First-principles data

r²SCAN predicts that a free-standing (111) slab, 1.24 nm thick, of TiSi2 (Fddd) (shortest axis a, longest axis c, slab of 20 atomic planes terminated by Si on both sides, cut 0.28 Å above the next Si plane, top face carrying an ordered N layer at 4.4 atoms nm⁻², at 300 K with current in the [10-1] direction) (remark: not checked against measurements) has a width-normalised Sharvin conductance GSh/W of 5.58 G₀/nm, a G_ballistic/A of 0.349 ×10¹⁵ S/m², a bulk-normalized ballistic conductance per area of 0.598 and a bulk-normalized conductivity (CRTA, same τ as bulk) of 0.285.